DFT results

* SiO2/Si(001) interface, O vacancy (charge 0; 0.3 Å into the Si from the interface; nearest its centre are Si at 1.3 Å, Si at 1.4 Å and O at 2.1 Å) in a stack: PBEsol on HSE06 geometries (remark: atoms' shifts narrowly missed their lab check; one small model of the interface) defect-induced initial-state Si 2p core-level shift for one atom 1.3 Å from the defect center -0.20 eV, defect-induced initial-state Si 2p core-level shift for one atom 1.4 Å from the defect center -0.17 eV, defect-induced initial-state O 1s core-level shift for one atom 2.1 Å from the defect center 0.05 eV, defect-induced initial-state O 1s core-level shift for one atom 2.5 Å from the defect center 0.00 eV, defect-induced ΔEB(Si 2p) (initial state, averaged over 2 atoms 3.1 Å from the defect center) 0.10 eV, defect-induced initial-state Si 2p core-level shift for one atom 3.2 Å from the defect center -0.01 eV